DFT results

Sr4Zn in I4/m, (101) surface, 14.9 Å film; vdW-DF3-opt1 (remark: doubtful: it includes the strain energy of another functional's geometry); γ_surf 0.57 J m-2
Ag1 Cu5 Ni2 (110) in Pmm2, 10.4 Å film; GGA-PBEsol; γ_surf 1.63 J m-2